Q: What does r²SCAN give for a Ga atom (bonded to 4 O; 3.76 Å from the defect) at interstitial H (charge +1; as a hydroxyl; nearest metals Ga at 2.4 Å, Ga at 2.5 Å, Ga at 2.6 Å, In at 2.8 Å and Ga at 2.8 Å) in amorphous In-Ga oxide (In:Ga = 1:5) (remark: not checked against measurements; a learned potential made the glass; without the cell's charged background, about 0.2 eV higher per unit of positive charge; with the core hole its sign may differ)?
A: The Ga 1s XPS binding energy shift (initial-state approximation) referenced to the mean of all Ga sites in the defect-free film is 0.25 eV and the initial-state gallium 1s core-electron binding energy minus that of the same atom without the defect is 0.07 eV.

Q: What does r²SCAN give for a Ga atom (bonded to 4 O; 2.50 Å from the defect) at an O vacancy holding one H (charge -1; as H on metal; the missing O was bonded to 2 Ga and 1 Zn; nearest metals Ga at 1.7 Å, Zn at 2.0 Å, Ga at 2.5 Å, Zn at 3.0 Å and Ga at 3.1 Å) in amorphous Ga-Zn oxide (Ga:Zn = 2:1) (remark: not checked against measurements; a learned potential made the glass; metals trap two of the electrons; without the cell's charged background, about 0.2 eV higher per unit of positive charge; with the core hole its sign may differ)?
A: The Ga 1s XPS binding energy shift (initial-state approximation) referenced to the mean of all Ga sites in the defect-free film is -0.18 eV and the initial-state gallium 1s core-electron binding energy minus that of the same atom without the defect is -0.52 eV.

Task: estimate the r²SCAN result for a Ga atom (bonded to 4 O; 2.93 Å from the defect) at an O vacancy holding one H (charge +1; as H on metal; the missing O was bonded to 3 Ga; nearest metals Ga at 1.6 Å, Ga at 2.0 Å, Ga at 3.0 Å, Ga at 3.1 Å and Zn at 3.3 Å) in amorphous GaZnO_x (Ga/Zn = 5/1) (remark: not checked against measurements; a learned potential made the glass; includes a lasting rearrangement of the glass; without the cell's charged background, about 0.2 eV higher per unit of positive charge; with the core hole its sign may differ).
Answer: Ga 1s XPS binding energy shift (initial-state approximation) referenced to the mean of all Ga sites in the defect-free film 0.05 eV and initial-state gallium 1s core-electron binding energy minus that of the same atom without the defect 0.07 eV

Q: What does r²SCAN give for a Ga atom (bonded to 4 O; 2.41 Å from the defect) at interstitial H (charge +1; as a hydroxyl; nearest metals Ga at 2.4 Å, Zn at 2.4 Å, Ga at 3.0 Å, Zn at 3.1 Å and Zn at 3.5 Å) in amorphous Ga-Zn oxide (Ga:Zn = 1:1) (remark: not checked against measurements; a learned potential made the glass; without the cell's charged background, about 0.2 eV higher per unit of positive charge; with the core hole its sign may differ)?
A: The Ga 1s XPS binding energy shift (initial-state approximation) referenced to the mean of all Ga sites in the defect-free film is -0.02 eV and the initial-state gallium 1s core-electron binding energy minus that of the same atom without the defect is 0.20 eV.

Task: estimate the r²SCAN result for a Ga atom (with a share of the trapped electrons; neighbours O at 1.82, 1.92 and 1.95 Å; nearest metal Ga at 2.33 Å; 3.89 Å from the defect) at interstitial H (charge -1; as a hydroxyl; nearest metals Ga at 2.5 Å, Ga at 2.5 Å, Ga at 2.8 Å, Ga at 2.9 Å and Ga at 3.1 Å) in Ga₂O₃ with an amorphous structure (remark: not checked against measurements; a learned potential made the glass; metals trap two of the electrons; without the cell's charged background, about 0.2 eV higher per unit of positive charge; with the core hole its sign may differ).
Answer: Ga 1s XPS binding energy shift (initial-state approximation) referenced to the mean of all Ga sites in the defect-free film -0.30 eV and initial-state gallium 1s core-electron binding energy minus that of the same atom without the defect -0.37 eV